We ran HSE on a (10-10)-oriented film of Ti2Ge (approximately 12 Å thick, with Zr on the outermost Ti sites) and found that its calculated E_g is 0.00 eV.
When a (100)-oriented film of Mo4W4Ta (about 10 Å thick, orientation given in the ordered crystal's axes, with chromium in place of the outermost molybdenum) is calculated with HSE, the calculated E_g is 0.00 eV.
We ran r²SCAN on an ultrathin sheet of Pt4HfS4Se6 in C2/m (thickness of 2 layers) and found that its calculated E_g is 0.85 eV.
We ran r²SCAN on the Pt2LaMg2(100) surface in I4/mmm (10.2 Å thick film) and found that its calculated E_g is 0.00 eV.
We ran r²SCAN on the AlCu5Co(100) surface in I4mm (3.9 Å thick film) and found that its calculated E_g is 0.00 eV.
We ran GGA-PBEsol on the Al2CuSe3I(010) surface in Cm (7.8 Å thick film) and found that its calculated E_g is 0.80 eV.
When Cs2MnCl6 in Fm-3m is calculated with r²SCAN, the calculated E_g is 1.49 eV.
When the Cu2NiSc3(010) surface in Cmmm (6.7 Å thick film) is calculated with GGA-PBEsol, the calculated E_g is 0.00 eV.
We ran HSE on the D1a Cu4Ti(100) surface (5.8 Å thick film) and found that its calculated E_g is 0.00 eV.
When the (11-20) surface of Lu2O2Se in P-3m1 (3.7 Å film) is calculated with HSE12, the calculated E_g is 3.47 eV.
We ran LDA on an ultrathin sheet of Sc4C2F3 in P-3m1 (thickness of 2 layers) and found that its calculated E_g is 0.00 eV.
We ran HSEsol+SOC on the Zn3Cu2Ta(110) surface in P4/mmm (8.0 Å thick film) and found that its calculated E_g is 0.00 eV.